Simulation summary

Within PBE, the (001) surface of MnP-type PdSi [Pnma] (15.4 Å film) is found to have a surface energy of 1.5 J m-2.

A (101̄0) slab of hexagonal close-packed Tc (7.1 Å thin film) was studied in PBEsol, where its surface energy equals 2.9 J m-2.

A (010) slab of TaNbAl₆ [C2/m] (5.8 Å thin film) was studied in r2SCAN (remark: doubtful: it includes the strain energy of another functional's geometry), where its surface energy equals 2.2 J m-2.

Within PET-OMat-S (machine-learned potential), a (110) slab of InSb-I (9.2 Å thin film) is found to have a surface energy of 0.3 J m-2.

Within PBEsol, the (001) surface of PdTe2 [Pa-3] (13.5 Å film) (remark: doubtful: it includes the strain energy of another functional's geometry) is found to have a surface energy of 0.5 J m-2.

Within r2SCAN, a (001) slab of scheelite-type YAsO₄ [I4₁/a] (5.6 Å thin film) is found to have a surface energy of 0.9 J m-2.

A (001) slab of CaI₂ [Pnnm] (13.7 Å thin film) was studied in MS2 (remark: doubtful: it includes the strain energy of another functional's geometry), where its surface energy equals 0.3 J m-2.

A (101̄0) slab of TaSiC₂ [P6₃mc] (13.9 Å thin film) was studied in PBEsol, where its surface energy equals 1.7 J m-2.

A (001) slab of Pd₃B [Pnma] (9.7 Å thin film) was studied in PBEsol, where its surface energy equals 1.7 J m-2.

Within r2SCAN, a (101̄0) slab of Cs₂MgCdBr₆ [P3̄m1] (19.7 Å thin film) is found to have a surface energy of 0.1 J m-2.

A (101̄0) slab of 2H-AuAlO₂ (10.2 Å thin film) was studied in PBE, where its surface energy equals 0.8 J m-2.

A (112̄0) slab of Mg₃ZnO₄ [R3̄m] (4.5 Å thin film) was studied in rigid-ion Morse (force field), where its surface energy equals 2.0 J m-2.

A (100) slab of AlTaO₄ [C2/m] (5.8 Å thin film) was studied in LDA (remark: doubtful: it includes the strain energy of another functional's geometry), where its surface energy equals 1.0 J m-2.

Within revPBE, a (101) slab of φ-AgIn₂ [I4/mcm] (8.7 Å thin film) (remark: doubtful: it includes the strain energy of another functional's geometry) is found to have a surface energy of 0.3 J m-2.

A (001) slab of MgPb [Pmma] (16.0 Å thin film) was studied in PET-MAD-S 1.6 (machine-learned potential) (remark: doubtful), where its surface energy equals 0.4 J m-2.

Within WC, a (111) slab of L12 TaCo₃ (4.1 Å thin film) (remark: doubtful: it includes the strain energy of another functional's geometry) is found to have a surface energy of 3.0 J m-2.

Within CHGNet 0.3.0 (machine-learned potential), a (101̄0) slab of NiAs-type VP [P6₃/mmc] (5.4 Å thin film) is found to have a surface energy of 0.6 J m-2.

The (100) surface of monoclinic CoGe [C2/m] (5.7 Å film) was studied in LDA (remark: doubtful: it includes the strain energy of another functional's geometry), where its surface energy equals 2.2 J m-2.

Within LDA, a (110) slab of CsTlClI [P4mm] (17.1 Å thin film) (remark: doubtful: it includes the strain energy of another functional's geometry) is found to have a surface energy of 0.1 J m-2.

A (001) slab of cristobalite-type GeO₂ [P4₁2₁2] (9.0 Å thin film) was studied in LAK (remark: doubtful: it includes the strain energy of another functional's geometry), where its surface energy equals 1.7 J m-2.

A (100) slab of LaCuOSe [P4/nmm] (8.1 Å thin film) was studied in MACE-MPA-0 (machine-learned potential), where its surface energy equals 0.7 J m-2.

A (001) slab of TiWO₄ [P4̄2₁m] (11.6 Å thin film) was studied in PBE, where its surface energy equals 1.3 J m-2.

A (112̄0) slab of BaAl₂P₂ [P6₃/mmc] (6.0 Å thin film) was studied in MACE-MPA-0 (machine-learned potential), where its surface energy equals 0.6 J m-2.

A (112̄0) slab of InGa₃AlP₅ [R3m] (5.9 Å thin film) was studied in PBEsol, where its surface energy equals 0.9 J m-2.